First-principles data

Pt3W deposited on amorphous SiO2 by r2SCAN with HSE06 band edges (remark: a learned potential made the glass; doubtful) => Schottky barrier to the valence band 4.387 eV
cubic NiAl(110)/skutterudite IrAs3(110) stack by r2SCAN+rVV10 => minimum atom–atom distance between film and substrate 2.30 Å, interface dipole 0.22 eV
cubic YbHg(110)/tetragonal AlInP2(100) [zincblende (110)] stack by r2SCAN+rVV10 => minimum atom–atom distance between film and substrate 2.71 Å, interface dipole -1.23 eV
BiSc0.75Y0.25O3/La0.5Bi0.5ScO3 on CaZr0.75Ti0.25O3(001) by a dielectric-dependent hybrid + SOC (remark: this method failed a lab check: barrier for electrons) => conduction-band offset (La0.5Bi0.5ScO3 minus BiSc0.75Y0.25O3) 0.054 eV